{"formula": "CuAu-I ordered In₀.₅Ga₀.₅As", "sg": "P4̄m2", "case": "zinc substitutional on gallium", "xc": "a hydrogen-like model (on r2SCAN+rVV10's band mass)", "remark": "a hydrogen-like estimate", "EA − EV [eV]": 0.02, "trap depth of the deepest defect level, relative to the nearest band edge [eV]": 0.02}
{"formula": "Cs₂Ag₂ZrTe₄", "sg": "C222", "case": "gap: HSE06, wavelength: 589, thickness: 500", "xc": "r2SCAN with independent particles and HSE06's gap, at long wavelengths", "independent-particle refractive index in the long-wavelength limit": 2.54, "independent-particle birefringence Δn in the long-wavelength limit": 0.017}
{"formula": "Ag₈In₂Sn (511̄)", "sg": "C2/m", "case": "slab: large", "xc": "the study of adsorption in BEEF-vdW (on RPBE's structures)", "BEEF-vdW ensemble standard deviation of the H₂O adsorption energy [eV]": 0.11, "BEEF-vdW ensemble standard deviation of the NH₃ adsorption energy [eV]": 0.15, "BEEF-vdW error estimate for the adsorption energy of H₂O relative to that of NH₃ [eV]": 0.10}
{"formula": "Al₅Si (131)", "sg": "Cmmm", "xc": "r2SCAN meta-GGA", "work function Φ [eV]": 4.16}